Crystal	Space group	Functional	ΔHf [eV/atom]	expt.
PaCu2Rb2Te4	C2/m	r2SCAN+rVV10	-0.89	-
Ba2Ni2Al	C2/c	r²SCAN	-0.08	-
Cr3V3C	Fd-3m	r²SCAN	-0.09	-
ZnRhNi6	P4/mmm	r²SCAN	-0.06	-
PtBaSi3	I4mm	r²SCAN	-0.64	-
TlKF2	P2_1/m	r²SCAN	-2.38	-
Zn6TiHf2	P6/mmm	r²SCAN	-0.25	-
Ni3Mn3AsP2	P-62m	r²SCAN	-0.54	-
SnCu2Te2	C2/c	r2SCAN+rVV10	-0.04	-
HgRbSbSe3	P2_1/c	r2SCAN+rVV10	-0.63	-
C6H16Br4Cu2N2	P2_1/c	r2SCAN+rVV10	-0.30	-
Cu3Ag	C2/m	r²SCAN	0.09	-
Hf6AuSn2	P-62m	r²SCAN	-0.39	-
BaCa3Te4	P63/mmc	r2SCAN+rVV10	-1.94	-
PuNdRb2Te4	P2/m	r2SCAN+rVV10	-1.56	-
VNpLiO6	P-1	r²SCAN	-2.75	-
BiY4SbSe2	P2/m	r2SCAN+rVV10	-1.65	-
SnRh4Sb	Cmcm	r²SCAN	-0.34	-
IrRuNi14	Amm2	r²SCAN	0.05	-
Zn15Cu4Ni	P4/mmm	r²SCAN	-0.08	-
RbOH·H2O	P2_1/c	r²SCAN	-1.29	RbOH(H2O) (phase not stated): formation enthalpy -178.98 kcal/mol, or -1.2936 eV/atom (single crystal, 298 K)
SnIn2Y	I-4m2	r²SCAN	-0.47	-
PtTaSi	P-62m	r²SCAN	-0.70	-
Ag2IrLiH6	P-3m1	r²SCAN	-0.11	-